Computed values

[r2SCAN] bixbyite Y2O3, complex formed by yttrium-site aluminum and an oxygen self-interstitial, charge 0, C1 symmetry, atom: the defect's Al, with 5 O as neighbours: Einstein frequency along the stiffest axis (all other atoms fixed) = 445 cm-1, Einstein wavenumber along the intermediate principal axis (all other atoms fixed) = 419 cm-1, Einstein wavenumber along the softest principal axis (all other atoms fixed) = 332 cm-1
[r2SCAN] ferroelectric orthorhombic HfO2, complex formed by oxygen-site carbon and an oxygen vacancy, charge -2, at a 4-fold site of O, C1 symmetry, atom: the defect's C, with 4 Hf as neighbours: Einstein frequency along the stiffest axis (all other atoms fixed) = 784 cm-1, Einstein wavenumber along the intermediate principal axis (all other atoms fixed) = 710 cm-1, Einstein wavenumber along the softest principal axis (all other atoms fixed) = 640 cm-1
[RPBE at r2SCAN's lattice] corundum (Al2O3), aluminum-site sodium, charge -2, C3 symmetry, atom: the defect's Na, with 6 O as neighbours: Einstein frequency along the stiffest axis (all other atoms fixed) = 431 cm-1
[HSE06 at r2SCAN's lattice] wurtzite AlN (P63mc), complex formed by nitrogen-site carbon and aluminum-site silicon, charge +1, Cs symmetry, atom: the defect's C, with 1 Si and 3 Al as neighbours: Einstein frequency along the stiffest axis (all other atoms fixed) = 786 cm-1
[PBEsol at r2SCAN's lattice] 4H-SiC (P63mc), Ga on Si's site next to P on Si's site, 4H polytype, charge 0, Cs symmetry, atom: the defect's P, with 4 C as neighbours: Einstein frequency along the stiffest axis (all other atoms fixed) = 530 cm-1